Compound & Space group & System & Functional & Remark & Formation energy [eV] \\
\hline
GeSb$_{2}$SeTe$_{3}$ & - & neutral germanium monovacancy (V$_{\mathrm{Ge}}$) in a sheet, 28 atoms per supercell, pure elements as reference & DFT (PBEsol) & doubtful & 1.44 \\
tetragonal SnHgCdS$_{4}$ & I$\bar{4}$, No. 82 & neutral antisite cadmium on the mercury sublattice (Cd$_{\mathrm{Hg}}$), 35 atoms per supercell, pure elements as reference & DFT (PBE) & - & -1.03 \\
rhombohedral Bi$_{2}$MnTe$_{4}$ & R$\bar{3}$m, No. 166 & neutral manganese monovacancy (V$_{\mathrm{Mn}}$), 28 atoms per supercell, pure elements as reference & SevenNet-l3i5 (machine-learned potential) & doubtful: it includes the strain energy of another functional's geometry & -0.01 \\
Cu2O & Pn-3m & neutral Cu vacancy, 24-atom cell, O-rich & DFT (PBEsol) & - & -0.20 \\
orthorhombic Ni$_{2}$CoSi$_{6}$ & Immm, No. 71 & neutral silicon monovacancy (V$_{\mathrm{Si}}$) (next to 2 Co and 2 Ni), 36 atoms per supercell, pure elements as reference & r2SCAN meta-GGA & doubtful: it includes the strain energy of another functional's geometry & 1.92 \\
α-TeO$_{2}$ & - & neutral tellurium monovacancy (V$_{\mathrm{Te}}$), 24-atom supercell, Te-rich conditions & WC & doubtful: it includes the strain energy of another functional's geometry & 5.58 \\
trigonal TaGe$_{2}$ & P3$_{2}$12, No. 153 & neutral hydrogen at an interstitial site (H$_{\mathrm{i}}$), 27-atom supercell, Ta-rich conditions & DFT (PBE) & - & 0.90 \\
tetragonal AlNaSi & P4/nmm, No. 129 & neutral sodium monovacancy (V$_{\mathrm{Na}}$), 24 atoms per supercell, pure elements as reference & SevenNet-0 (machine-learned potential) & - & 0.75 \\
hexagonal ordered W$_{0.5}$Mo$_{0.5}$STe & P$\bar{6}$m2, No. 187 & neutral antisite sulfur on the tungsten sublattice (S$_{\mathrm{W}}$), 24 atoms per supercell, pure elements as reference & r²SCAN+rVV10 & doubtful: it includes the strain energy of another functional's geometry & 4.78 \\
ZrN & P63/mmc & neutral O interstitial, 36-atom cell, Zr-rich & DFT (PBEsol) & - & -0.59 \\
trigonal YLaO$_{3}$ & P3m1, No. 156 & neutral native oxygen interstitial (O$_{\mathrm{i}}$), 30 atoms per supercell, pure elements as reference & PW91 & doubtful: it includes the strain energy of another functional's geometry & 0.79 \\
monoclinic Al$_{6}$PAs$_{2}$Sb$_{3}$ & Pm, No. 6 & neutral aluminum monovacancy (V$_{\mathrm{Al}}$) (site 5 of 6), 48 atoms per supercell, pure elements as reference & MACE-MPA-0 (machine-learned potential) & - & 1.58 \\
orthorhombic ordered W$_{0.5}$Mo$_{0.5}$Si$_{2}$ & Cmmm, No. 65 & neutral silicon monovacancy (V$_{\mathrm{Si}}$) (next to 2 Mo, 5 Si and 3 W), 36 atoms per supercell, pure elements as reference & DFT (PBEsol) & - & 3.07 \\
SbSeI & Pnma & neutral I interstitial, 24-atom cell, from the pure elements & PBE+D3(BJ) & - & 2.17 \\
monoclinic Sc$_{4}$GaYN$_{6}$ & P2/m, No. 10 & neutral scandium monovacancy (V$_{\mathrm{Sc}}$) (site 2 of 2), 24 atoms per supercell, pure elements as reference & MACE-MPA-0 (machine-learned potential) & - & 8.23 \\
layered hexagonal AlN & P63/mmc & neutral N vacancy, 32-atom cell, N-rich & DFT-LDA & doubtful: it includes the strain energy of another functional's geometry & 6.01 \\